First-principles data

HfPtS2Se2 (Imm2), (110) surface, 10.6 Å film
functional: PET-OMat-S (machine-learned potential)
surface energy σ: 0.46 J m-2

ferroelectric lithium tantalate(11-20) slab (R3c), 10.3 Å film
functional: CHGNet 0.3.0 (machine-learned potential)
surface energy σ: 0.95 J m-2